With DFT-r2SCAN, we obtain for TiSiC2 in P-4m2 (-1% axial strain in the [001] direction) a lattice constant a of 3.192 Å, a lattice constant c of 9.166 Å, a density of 3.555 g/cm³, a mean distance to the nearest neighbour of 1.943 Å, a shortest distance from C to its first shell of neighbours of 1.900 Å and a longest distance from C to its first shell of neighbours of 2.035 Å.